According to r2SCAN, LaPdP (space group P6₃/mmc, No. 194) has a plasma energy ħω_p along a of 2.0 eV and a plasma energy along the c axis of 0.93 eV. At the r2SCAN level, YAl₂Si₂ (space group P3̄m1, No. 164) shows a plasma energy ħω_p along a of 5.7 eV and a plasma energy along the c axis of 1.6 eV.